DFT-HSE06 predicts that V_O–N complex near the a-SiO2/a-InGaZnO4 interface (z = 3.3 Å into amorphous InGaZnO4, with z = 0 at interface 1) (remark: one site in one model; one charge is only metastable; the glass itself may hold the carrier; the passivant doesn't stay bonded at the defect; includes a wider rearrangement of the stack; an unsure charge correction; this method missed its lab check) has a Fermi level above the amorphous InGaZnO4 VBM at which charge states +5 and +4 have equal formation energy of 3.24 eV.